Computed values

crystal; symmetry; case; functional; remark; result
Ru(0001), with a quarter layer of O in hcp hollows (2×2), after adsorbing 15.9 F per nm²; -; reaction HF(g) → F(surface) + 1/2 H2(g), 1.01 nm² cell; r²SCAN+rVV10; "this method missed its lab check; a rebuilt layer, which a real surface needn't reach"; coverage-averaged reaction energy, 0 → this coverage 0.16 eV
gaseous YCp2(SH); -; name: bis(cyclopentadienyl)(sulfanyl)yttrium; G0W0@ωB97X-D3(BJ)//ωB97X-D3(BJ); not checked against measurements; "vertical ionization energy from occupied level 13 (counted from the HOMO, degenerate levels as one) 20.5 eV; vertical ionization energy from occupied level 14 (counted from the HOMO, degenerate levels as one) 22.6 eV; vertical ionization energy from occupied level 15 (counted from the HOMO, degenerate levels as one) 26.8 eV; vertical ionization energy from occupied level 16 (counted from the HOMO, degenerate levels as one) 31.8 eV"
single copper adatom at the B-type step edge, with its triangular microfacet, on rhenium (0001); -; -; RPBE; the same calculation in r2SCAN+rVV10 missed its lab check on metal adatoms; step-foot adsorption energy, E_ads = E(slab+atom) − E(slab) − E(atom) -3.176 eV
clean (101)-oriented anatase-type TiO2 surface; -; "surface Ti atom (bonded to 5 O, and to F of the adsorbate; 0.6 Å below the adsorbate-free surface's top heavy atom) beside reacted SiF4 (split into F3Si (on O and Ti) and F (on Ti)), adsorbate coverage of 0.86 per nm²"; PBEsol ΔSCF on r²SCAN+rVV10 geometries; "its lab check passed, but had no case like this; other products may be lower; less sure, as electrons probably drifted into a level that the hole pulls down; less sure for a transition metal in a compound"; Ti 2p3/2 core-level shift with respect to the substrate line 0.47 eV
m-zirconia; -; Sc-Cl pair (Sc_Zr–Cl_O), charge -1, spin 1/2, on the O site with 3 Zr at a mean 2.09 Å, about C1 symmetry, nucleus: Sc with 6 O at 2.03 to 2.61 Å and 1 Cl at 2.40 Å, part of the defect, 4.63 Å from the atom with the most spin; r²SCAN on HSE06 geometries; not checked against measurements; scandium-45 quadrupole coupling constant (QCC) -17.0 MHz
hydrogen-passivated germanium (110) surface; -; "reaction Si2H6(g) + H* → Si2H5* + H2(g) (exchange with a surface group; the molecule's Si atom gives one of its own H atoms to the leaving group, and takes the surface's) at a surface Ge atom, lateral cell area of 1.36 nm²"; rev-vdW-DF2//r²SCAN+rVV10; not checked against measurements; "forward reaction barrier from the adsorbed state 2.02 eV; ΔE‡ measured from the infinitely separated reactants 1.78 eV; Eb,rev referenced to the adsorbed products 2.22 eV; effective energy barrier including the desorption step (largest climb from any state to any later state) 2.02 eV"
β-silicon nitride; P63/m, #176; Ti-C pair (Ti_Si–C_Si), charge -3, spin 1/2, about C1 symmetry, nucleus: N with 1 C at 1.43 Å, 1 Si at 1.70 Å and 1 Ti at 1.91 Å, 1.91 Å from the atom with the most spin; HSE06 hybrid DFT; -; local p-channel spin population (PAW-sphere projection) -0.018 electrons
6-layer stack of WS2 in AbA BcB CaC AbA CaC AbA stacking; -; stacking sequence read from the bottom up, capital letters denote anions; r²SCAN+rVV10; not checked against measurements; binding energy per interface between layers 22.39 meV/Å²